Q: What does rev-vdW-DF2 give for antimony arsenide (SbAs) [R3m]?
A: The crystallographic density D_x is 6.20 g/cm3, the energy relative to competing phases is -5 meV atom⁻¹ and the D(E_F) is 0.10 per eV per atom.
Measurements on SbAs (hexagonal, R-3m) find a density of 6 g/cm³ (298 K).

Task: estimate the QSGW result for ordered Mg0.5Cd0.5SnAs2 [I-4].
Answer: theoretical electronic band gap 1.09 eV

Q: What does r2SCAN meta-GGA give for B2 PdCa?
A: The bulk modulus B is 61 GPa.

Q: What does r2SCAN+DMFT at 600 K give for Cr2AlBa2F11 [P32]?
A: The fractional character of one magnetic ion type at the poorer band-gap edge from DMFT is 92 % and the DMFT lasting moment m averaged over the Cr sites is 3.93 Bohr magnetons.

Task: estimate the r2SCAN meta-GGA result for the (101) surface of RbZnSn3 [Cmcm].
Answer: WF 3.50 eV

Q: What does r2SCAN+U give for molybdenum trioxide (MoO3) [P4/nmm]?
A: The magnetization M is 0.00 μB per atom.

Task: estimate the r2SCAN meta-GGA result for Mg3In [P63/mmc].
Answer: bulk modulus B 44 GPa

Task: estimate the r2SCAN meta-GGA result for AlMo5V6 [Immm].
Answer: magnetization M 0.00 μB per atom

Task: estimate the HSE06 hybrid DFT result for BaHfB2O6 [R-3c].
Answer: theoretical minimum direct energy gap 6.59 eV and theoretical E_g^SOC 6.59 eV

Task: estimate the r2SCAN+rVV10 result for ZnAg2SiTe4 [I-4].
Answer: atomic volume 29.4 Å³/atom

Task: estimate the r2SCAN+U result for CrPuO3 [Pnma] (remark: the magnetic order is undecided).
Answer: largest local moment 4.42 Bohr magnetons, μ_0M_s 1.02 T and energy change from FM to the most stable non-FM ordering -46 meV per magnetic atom

Q: What does HSE06 hybrid DFT give for BiLaF6 [Amm2]?
A: The theoretical electronic band gap is 6.59 eV.